DFT results

RPBE//r2SCAN+rVV10 predicts that Cl-covered Ir(111) at a coverage of 11.8 Cl atoms/nm², starting from the clean surface (0.76 nm^2 surface supercell) (remark: a rebuilt layer, which a real surface needn't reach; r2SCAN+rVV10 missed its lab check on level shifts) has a work function of 6.35 eV and a change in work function from the unmodified surface of 0.99 eV.

r2SCAN+rVV10 gives a full inhibitor layer of butylphosphonic acid (bound by BuPO3H2 → PC4H10O3* + ½ H2) on bare Ru(0001) slab (1.57 nm² periodic slab, molecular surface concentration 5.7 nm⁻²) (remark: some protons have moved) a work function of 2.76 eV.

RPBE//r2SCAN+rVV10 predicts that O-covered Al(111) at a coverage of 21.8 O atoms/nm², starting from the clean surface (0.83 nm^2 surface supercell) (remark: a rebuilt layer, which a real surface needn't reach; r2SCAN+rVV10 missed its lab check on level shifts) has a work function of 4.34 eV and a change in work function from the unmodified surface of 0.32 eV.

r2SCAN+rVV10 gives pseudomorphic Pt/Rh(100) (2-layer film) a work function of 5.83 eV, a shortest adlayer–Rh(substrate) interatomic distance, first adlayer of 2.73 Å, a net atomic charge from Bader analysis, per first-layer atom of -0.06 e, an abs(ms) per atom in the topmost layer, Hirshfeld partitioning of 0.00 μ_B and a surface-layer d-band centre with respect to the Fermi level of -2.35 eV.

rev-vdW-DF2 gives PtSi(011) (Si termination, axes b < a < c) with a CN adlayer (cell cross-section 1.58 nm^2) (remark: the surface itself rearranges; lies above a mixture of thinner and denser layers in rev-vdW-DF2) a WF at 7.6 per nm² of 7.30 eV and a mean atoms-in-molecules (Bader) net charge per adsorbate at 7.6 per square nanometre of -0.72 e.

DFT-r2SCAN gives a free-standing 0.55 nm diameter [110] nanowire of CoSi (P213) (14 atoms per repeat, as Co7Si7) (remark: this method missed its lab check on elements' work functions; partly reconstructed from the ideal cut; magnetic here, unlike the bulk, perhaps spuriously; counted from a Fermi level inside its gap) a work function of 4.61 eV.

rev-vdW-DF2 gives SiH3 adsorbed on Mo(321) (cell cross-section 1.11 nm^2) a WF at 8.1 per nm² of 4.81 eV, a mean atoms-in-molecules (Bader) net charge per adsorbate at 8.1 per square nanometre of -0.36 e, a WF at 10.8 per nm² of 4.86 eV and a mean atoms-in-molecules (Bader) net charge per adsorbate at 10.8 per square nanometre of -0.28 e.

RPBE on rescaled r2SCAN geometries gives a free-standing 1.32 nm diameter [110] nanowire of Ag (Fm-3m) (23 atoms per repeat) (remark: this method missed its lab check on elements' work functions) a work function of 4.11 eV.

rev-vdW-DF2 gives an adlayer of atomic F on Si-terminated C54-TiSi2(111) (1.36 nm² cell) (remark: the surface itself rearranges; at best metastable in rev-vdW-DF2; lies above a mixture of thinner and denser layers in rev-vdW-DF2; may be far too high, as forms that rebuild the surface were set aside) a WF at 13.2 per nm² of 6.10 eV and a mean atoms-in-molecules (Bader) net charge per adsorbate at 13.2 per square nanometre of -0.85 e.

rev-vdW-DF2 predicts that NH adsorbed on Co(0001) (cell cross-section 0.85 nm^2) has a WF at 1.2 per nm² of 4.87 eV, a mean atoms-in-molecules (Bader) net charge per adsorbate at 1.2 per square nanometre of -0.68 e, a WF at 4.7 per nm² of 3.85 eV, a mean atoms-in-molecules (Bader) net charge per adsorbate at 4.7 per square nanometre of -0.70 e, a WF at 7.1 per nm² of 3.27 eV and a mean atoms-in-molecules (Bader) net charge per adsorbate at 7.1 per square nanometre of -0.67 e.

RPBE on rescaled r2SCAN geometries predicts that an unsupported 1.04-nm-thick nanosheet with (100) faces, made of cubic RuAl (Pm-3m, #221) (7 atomic layers thick, Al-terminated top and bottom, top side covered with 5.6 ordered F adatoms per nm²) (remark: this method missed its lab check on elements' work functions) has an average work function of the top and bottom surfaces of 4.60 eV.

r2SCAN+rVV10 gives a full inhibitor layer of trichloro(propyl)silane (bound by Si(nPr)Cl3 → SiC3H7* + 3 Cl*) on bare W(110) slab (1.48 nm² periodic slab, molecular surface concentration 1.3 nm⁻²) a work function of 4.08 eV.

r2SCAN+rVV10 predicts that pseudomorphic Ni/Ag(100) (3-layer film) has a work function of 4.04 eV, a shortest adlayer–Ag(substrate) interatomic distance, first adlayer of 2.66 Å, a net atomic charge from Bader analysis, per first-layer atom of 0.03 e, an abs(ms) per atom in the topmost layer, Hirshfeld partitioning of 0.94 μ_B and a surface-layer d-band centre with respect to the Fermi level of -1.69 eV.

rev-vdW-DF2 gives HCOO adsorbed on Rh(111) (cell cross-section 1.01 nm^2) (remark: at best metastable in rev-vdW-DF2; a forced packing, past saturation) a WF at 10.9 per nm² of 7.34 eV, a mean atoms-in-molecules (Bader) net charge per adsorbate at 10.9 per square nanometre of -0.39 e, a WF at 11.9 per nm² of 7.97 eV and a mean atoms-in-molecules (Bader) net charge per adsorbate at 11.9 per square nanometre of -0.38 e.

RPBE on rescaled r2SCAN geometries predicts that a suspended 1.06 nm diameter [100]-oriented nanowire of tetragonal WSi2 (I4/mmm, #139) (21 atoms per unit cell, composition W7Si14) (remark: this method missed its lab check on elements' work functions) has a work function of 4.64 eV.

rev-vdW-DF2 predicts that adsorbed layer of H atoms on Si/Ti-terminated Ti5Si3(0001) (cell cross-section 1.44 nm^2) has a WF at 2.1 per nm² of 4.51 eV, a WF at 4.2 per nm² of 4.53 eV, a mean atoms-in-molecules (Bader) net charge per adsorbate at 4.2 per square nanometre of -0.64 e, a WF at 14.6 per nm² of 4.35 eV, a mean atoms-in-molecules (Bader) net charge per adsorbate at 14.6 per square nanometre of -0.62 e and a WF at 23.6 per nm² of 4.70 eV.

rev-vdW-DF2 predicts that an adlayer of CHC on Al-terminated γ-TiAl(110) (cell cross-section 1.37 nm^2) (remark: the surface itself rearranges) has a WF at 8.8 per nm² of 3.40 eV and a mean atoms-in-molecules (Bader) net charge per adsorbate at 8.8 per square nanometre of -2.11 e.

r2SCAN+rVV10 predicts that pseudomorphic Nb/Ag(100) (3-layer film) has a work function of 4.66 eV, a shortest adlayer–Ag(substrate) interatomic distance, first adlayer of 2.97 Å, a net atomic charge from Bader analysis, per first-layer atom of 0.30 e, an abs(ms) per atom in the topmost layer, Hirshfeld partitioning of 0.00 μ_B and a surface-layer d-band centre with respect to the Fermi level of 0.86 eV.

rev-vdW-DF2 predicts that atomic hydrogen on the Ru/Si-terminated (110) face of CsCl-structured RuSi (cell cross-section 0.97 nm^2) has a WF at 8.2 per nm² of 5.39 eV, a mean atoms-in-molecules (Bader) net charge per adsorbate at 8.2 per square nanometre of -0.14 e, a WF at 10.3 per nm² of 5.34 eV, a mean atoms-in-molecules (Bader) net charge per adsorbate at 10.3 per square nanometre of -0.14 e, a WF at 12.3 per nm² of 5.13 eV and a mean atoms-in-molecules (Bader) net charge per adsorbate at 12.3 per square nanometre of -0.14 e.

rev-vdW-DF2 gives an adlayer of Cp on Si-terminated MnP-type RhSi(011) (axes b < a < c) (cell cross-section 1.58 nm^2) a WF at 5.1 per nm² of 4.24 eV and a mean atoms-in-molecules (Bader) net charge per adsorbate at 5.1 per square nanometre of -0.60 e.

r2SCAN+rVV10 gives pseudomorphic Ru/Mg(0001) (1 ML coverage) a work function of 4.77 eV, a shortest adlayer–Mg(substrate) interatomic distance, first adlayer of 2.69 Å, an abs(ms) per atom in the topmost layer, Hirshfeld partitioning of 1.75 μ_B and a surface-layer d-band centre with respect to the Fermi level of -0.91 eV.

rev-vdW-DF2//r2SCAN+rVV10 predicts that initially bare NiAl(110), after adsorbing 13.0 F per nm² (0.92 nm² cell) (remark: a rebuilt layer, which a real surface needn't reach; r2SCAN+rVV10 missed its lab check on level shifts) has a work function of 4.61 eV and a change in work function from the unmodified surface of -0.28 eV.

rev-vdW-DF2 predicts that an adlayer of atomic Cl on Al/Ir-terminated IrAl(110) (1.02 nm² cell) has a WF at 1.0 per nm² of 5.21 eV, a mean atoms-in-molecules (Bader) net charge per adsorbate at 1.0 per square nanometre of -0.66 e, a WF at 2.9 per nm² of 5.28 eV, a mean atoms-in-molecules (Bader) net charge per adsorbate at 2.9 per square nanometre of -0.65 e, a WF at 4.9 per nm² of 5.44 eV and a mean atoms-in-molecules (Bader) net charge per adsorbate at 4.9 per square nanometre of -0.63 e.

rev-vdW-DF2 gives NH(ads) on θ-phase CuAl2(001), Al termination (cell cross-section 1.46 nm^2) (remark: the surface itself rearranges; at best metastable in rev-vdW-DF2; lies above a mixture of thinner and denser layers in rev-vdW-DF2) a WF at 12.3 per nm² of 2.40 eV and a mean atoms-in-molecules (Bader) net charge per adsorbate at 12.3 per square nanometre of -1.58 e.